## low-cristobalite SiO2(101) (single-silanol coverage: 4.9 nm⁻²), band of the Ta-O stretch of OH bonded to Ta (one mode per cell) at the reacting site after the step Ta-O-H* + HfCl4 → Ta-O-HfCl3* + HCl (earlier: TaCl5 binds at O-H and loses Cl as HCl, then H2O replaces the grafted group's Cl with OH, releasing HCl (four times)), cell covering 1.6 square nanometres
r²SCAN+rVV10 results
remark: the product may have lower forms
mean internuclear distance r of the bonds taking part in the stretch: 1.867 angstrom
Cartesian IFC between the bonded atoms in the bond direction: 29.0 eV/Å²

## amorphous InGaZnO4 with 6.9 OH per nm², band of the Ga-O stretch of O bonded to Ga and Mo (mixed with the Mo-O stretch of O bonded to Ga and Mo; one mode per cell) at the reacting site before the step O-MoO2Cl* + H2O → O-MoO2(OH)* + HCl (earlier: MoO2Cl2 binds at O-H and loses Cl as HCl), 1.2 nm² cell
DFT-PBEsol results
remark: one small patch, and a learned potential made the glass
mean internuclear distance r of the bonds taking part in the stretch: 1.835 angstrom